Simulation summary

Ru (P6_3/mmc), freestanding 1.71 nm thick membrane with (0001) surface orientation, made, 8 atomic layers, with 7.9 O atoms/nm² adsorbed in an ordered layer on the top face by r2SCAN -> Fermi-level DOS normalized per conductor atom 0.886 states/(eV atom)
CH2NCH_ads → CH2NC_ads + H_ads on silicon-terminated NiSi2(111) by harmonic transition-state theory on rev-vdW-DF2 (remark: this method missed its lab check on barriers; the surface itself rearranges) -> log10 of the forward rate constant in s⁻¹ at 200 °C 2.4, log10 of the forward rate constant in s⁻¹ at 300 °C 4.5, log10 of the forward rate constant in s⁻¹ at 400 °C 5.9
a-Al2O3 with an OH site density of 7.2 sites/nm², reaction O-H* + Ru(EtCp)(dmpd) → O-Ru(dmpd)* + EtCpH (Ru(EtCp)(dmpd) = (2,4-dimethylpentadienyl)(ethylcyclopentadienyl)ruthenium), 1.11 nm² cell by optB88-vdW//r²SCAN+rVV10 (remark: r2SCAN+rVV10 missed its lab check on barriers; crowded by its periodic images; one patch of a glass that a learned potential made; the slab has a lower form) -> E_a from the adsorbed state 1.62 eV, E_TS relative to the separated reactants 0.19 eV
reaction Mo(N(CH3)2)4(g) + 3 BH3(g) → Mo(s) + 3 BH2N(CH3)2(g) + HN(CH3)2(g) + H2(g) by r²SCAN+rVV10//rev-vdW-DF2 (remark: this method missed its lab check, putting depositions too far uphill) -> reaction energy without zero-point or thermal corrections -6.68 eV, Δ_rG at 200 °C, p_i = 1 bar for every gas -6.98 eV, Δ_rG at 300 °C, p_i = 1 bar for every gas -7.09 eV, Δ_rG at 400 °C, p_i = 1 bar for every gas -7.19 eV
4H-SiC (P63mc), B on Si's site next to interstitial C, 4H polytype, charge +1, Cs symmetry, local vibrational mode: the 3rd highest of 5 by PBEsol at r²SCAN's lattice -> wave number within the harmonic approximation 1083 cm⁻¹
Ir(CH3C(O)CC(CH3)O)(acac)2 adsorbed on Ir(111) precovered with 15.5 Si per nm², 1.61 nm² cell, acac: acetylacetonate by RPBE//rev-vdW-DF2 (remark: the same calculation in rev-vdW-DF2 missed its lab check on clean surfaces; an adsorbed state may be short-lived; it binds differently on the clean surface) -> adsorption energy difference from the bare surface (positive if weaker) -0.55 eV
reaction Ni(cyclo[CCHCHCHCH])(CH2CHCH2)* → Ni(CH2CHCH2)* + cyclo[CCHCHCHCH]* on Ni/Si-terminated NiSi(111) by rev-vdW-DF2 (remark: this method missed its lab check; the barrier may be far too high, as the path may not begin at the reactant's lowest pose; DFT didn't follow the whole path) -> reaction barrier measured from the adsorbed reactant 0.44 eV
gaseous butanal, C atom (bonded to 2 H and 2 C; C-C 1.50 to 1.52 Å), isolated molecule by PBEsol ΔSCF on r²SCAN+rVV10 geometries -> C 1s binding energy (referenced to the vacuum level, calibrated to one measured line) 291.19 eV, ΔE_B(C 1s) relative to C bound to 4 H in CH4(g) 0.35 eV
single Pd atom on freestanding 1H-MoS2 monolayer with two adjacent S vacancies in the top S layer by r²SCAN+rVV10 (remark: not checked against measurements) -> crossing barrier from the upper face to the lower face, with the landed adatom as initial state 4.58 eV, through-sheet diffusion barrier from below, starting at the landing site 2.87 eV
orthorhombic Pca2_1 Hf0.5Zr0.5O2 with Y and Gd on 3.12% and 3.12% of the cation sites and compensating V_O on 1.56% of the O sites, stress-free, one quasi-random Hf15Zr15YGdO63 cell, single domain, axis 1 the long one and 3 along the polarization as counted from fluorite by r2SCAN (remark: not checked against measurements) -> elastic constant C11 353 GPa, elastic constant C22 381 GPa, elastic constant C33 379 GPa, elastic constant C23 125 GPa, elastic constant C13 107 GPa, elastic constant C12 138 GPa
amorphous In-Zn mixed oxide with a molar In-to-Zn ratio of 1:1, In atom (bonded to 5 O; to 4 O without the defect; 3.93 Å from the defect) at an O vacancy holding one H (charge -1; as H on metal; the missing O was bonded to 2 In and 1 Zn; nearest metals In at 1.9 Å, Zn at 2.1 Å, In at 2.2 Å, In at 3.2 Å and Zn at 3.6 Å) by LAK on r²SCAN geometries (remark: such values missed their lab check, which had only other elements; a learned potential made the glass; the structure isn't a minimum in HSE06; it may ionize in a larger cell; metals trap two of the electrons, and in HSE06 such forms are almost never as stable as charge +1) -> ¹¹⁵In quadrupolar coupling constant C_Q -301 MHz
the reaction cyclo[CH(SiH3)CHCHCHCH]* → (Cp)* + SiH3* on Si-terminated hexagonal MoSi2(10-11) by harmonic transition-state theory on r²SCAN+rVV10//rev-vdW-DF2 (remark: the same calculation in rev-vdW-DF2 missed its lab check on barriers; the surface itself rearranges) -> log10 of the forward rate constant in s⁻¹ at 200 °C -3.6, log10 of the forward rate constant in s⁻¹ at 300 °C -0.8, log10 of the forward rate constant in s⁻¹ at 400 °C 1.2, log10 of the site-normalized backward rate constant in s⁻¹ at unit coverages, 300 °C -4.2, log10 of the reaction probability per incident gas molecule at 300 °C -7.2
SiI3CH2CHCH2 on Si-terminated MnP-type RhSi(011), axes b < a < c by r²SCAN+rVV10//rev-vdW-DF2 (remark: the same calculation in rev-vdW-DF2 missed its lab check) -> adsorbate binding energy (negative = attractive) -1.65 eV, formation energy with CH4(g), SiH4(g), HI(g) and H2(g) as reference species -0.57 eV
binding of C4H5NO4²⁻ to [Cu(H2O)4]⁺ in water to give [Cu(C4H5NO4)(H2O)]⁻ and 3 H2O, ligand, in any protonation state: iminodiacetate by ωB97M-V/SMD//B3LYP-D4 with 12 explicit outer waters plus a DLPNO-CCSD(T) correction found without them (remark: the same calculation in ωB97M-V/SMD missed its lab check; the method's mean absolute error on like measurements is 2.3 log units; a structure keeps a stray imaginary mode) -> log₁₀ K_bind (25 °C) 9.2
GaFCl → GaCl + F (gas phase) by r²SCAN-D4//ωB97X-D3(BJ) (remark: not checked against measurements) -> bond dissociation energy (BDE) at 0 K 3.27 eV
complex of one oxygen vacancy and 2 fluorine atoms near the a-Al2O3/a-InGaZnO4 interface, 5.1 Å into the amorphous Al2O3 from interface 2 by HSE06 (remark: one site in one model; not checked against measurements) -> total detachment energy of 2 F to free atoms at unchanged charge state 0 10.79 eV